According to GGA-PBEsol, zinc-blende ZnS (F-43m) (-3% biaxial strain in the (111) plane, other dimensions held) has an energy relative to the unstrained cell of 23.00 meV/atom and a mean in-plane stress, positive in tension of -6.492 GPa.

According to r²SCAN, LiNbO3-type magnesium metatitanate (R3c) (-1.5% uniaxial strain along [0001]) has an energy relative to the unstrained cell of 1.913 meV/atom and a uniaxial stress, positive in tension of -3.695 GPa.

At the PET-OMat-S+D3(BJ) (machine-learned potential) level, AlIn3As4 (R3m) (+1.6% uniaxial strain along [11-20]) shows an energy relative to the unstrained cell of 1.493 meV/atom and a uniaxial stress, positive in tension of 1.133 GPa.

According to LDA, SnBi4S7 (P-3m1) (+1.2% uniaxial strain along [11-20]) has an energy relative to the unstrained cell of 0.824 meV/atom and a uniaxial stress, positive in tension of 0.912 GPa.

At the r2SCAN+D3(BJ) level, AlTe (R-3m) (-1.5% biaxial strain in the (0001) plane) shows an energy relative to the unstrained cell of 4.041 meV/atom and a mean in-plane stress, positive in tension of -1.411 GPa.

According to GGA-PBEsol, TaAlPb2O6 (Fm-3m) (-2% biaxial strain in the (001) plane) has an energy relative to the unstrained cell of 10.37 meV/atom and a mean in-plane stress, positive in tension of -6.938 GPa.

At the TM level, BeTe (beryllium telluride) (F-43m) (-0.75% uniaxial strain along [001]) shows an energy relative to the unstrained cell of 0.296 meV/atom and a uniaxial stress, positive in tension of -0.567 GPa.

At the GGA-PBEsol level, Zn3Cd2O5 (Cm) (+1.2% uniaxial strain along [100]) shows an energy relative to the unstrained cell of 0.686 meV/atom and a uniaxial stress, positive in tension of 1.393 GPa.

According to r²SCAN, Sr2Ca2SbBiO (I4mm) (-2% uniaxial strain along [001]) has an energy relative to the unstrained cell of 2.805 meV/atom and a uniaxial stress, positive in tension of -1.636 GPa.

At the LDA level, Al3GaP3Sb (Cm) (-3% uniaxial strain along [010]) shows an energy relative to the unstrained cell of 7.770 meV/atom and a uniaxial stress, positive in tension of -3.849 GPa.

At the GGA-PBEsol level, Au2BaSiTe3Se (P1) (+1.6% uniaxial strain along [100], other dimensions held) shows an energy relative to the unstrained cell of 0.886 meV/atom and a uniaxial stress, positive in tension of 0.583 GPa.

At the LDA level, B2PSb (R3m) (+1.5% uniaxial strain along [0001]) shows an energy relative to the unstrained cell of 3.104 meV/atom and a uniaxial stress, positive in tension of 4.500 GPa.